Simulation summary

[Ta(C$_{3}$H$_{4}$O$_{3}$)(OH)$_{4}$]⁻ in aqueous solution (octahedral, singlet, ligand bound by 1 alcohol O and 1 carboxyl O; ligand, in any protonation state: L-lactate) was studied in B3LYP-D4/C-PCM with 12 explicit outer waters, where its mean Ta–O(alcohol) bond length equals 1.978 angstrom, its avg. d(Ta–O_carboxyl) equals 2.150 angstrom, its average Ta–O distance to the hydroxo ligands equals 1.981 angstrom, its number of hydrogen bonds donated to outer-sphere water molecules equals 4 and its number of hydrogen bonds accepted from outer-sphere water molecules equals 8.